DFT results

With HSE06 ΔSCF on r²SCAN+rVV10 geometries, we obtain for a Cl atom (in Cl4Ta; bonded to Ta; one of 2 alike) of the adsorbed product of the step O-H* + TaCl5 → O-TaCl4* + HCl on amorphous HfO2 with 6.7 OH per nm² (coverage 0.84 per nm²) (remark: its lab check passed, but had no case like this; one small patch, and a learned potential made the glass; the product may have lower forms) a core-level Cl 2p3/2 binding energy (from the vacuum level of the adsorbate-free surface, calibrated to one measured line) of 203.52 eV. With RPBE ΔSCF on r²SCAN+rVV10 geometries, we obtain for a Cl atom (in AlCl2; bonded to Al, and to 3 Co of the surface) of the adsorbed product of the step AlCl3 → AlCl2* + Cl* on adsorbate-free Co(0001) (coverage 1.19 per nm²) (remark: its lab check passed, but had no case like this; the product may have lower forms) a core-level Cl 2p3/2 binding energy (from the Fermi level, calibrated to one measured line) of 199.01 eV.